Simulation summary

compound, symmetry, method, remark, formation energy per atom [eV atom⁻¹]
CaPt2GaSi, P4/nmm, r²SCAN+D3(BJ)-ATM, -, -1.02
Ti2Nb3N5, C2/m, HSE06, doubtful: it includes the strain energy of another functional's geometry, -1.37
Ca2MgAsSb, Cmc21, GGA-PBEsol, -, -0.98
MgYPd5AsP, P4mm, r²SCAN, -, -0.84
YRh2Ga2, P4/nmm, r²SCAN+SOC, doubtful: it includes the strain energy of another functional's geometry, -0.88
HfNb3C2N2, Cm, PET-MAD-S 1.6 (machine-learned potential), -, -1.13
Sr2P2O7, C2/m, vdW-DF-C09, doubtful: it includes the strain energy of another functional's geometry, -2.81
Zr8Au, I4/mmm, r²SCAN+SOC, doubtful: it includes the strain energy of another functional's geometry, -0.09
Ga2S2Te, Cc, HSE06, -, -0.64
Ag2HgGeTe3S, P1, PET-OMAD-S (machine-learned potential), -, -0.08
NiPd5Sn8, P1, HSE06, doubtful: it includes the strain energy of another functional's geometry, -0.51
LaAg4, Cmcm, HSE06, doubtful: it includes the strain energy of another functional's geometry, -0.13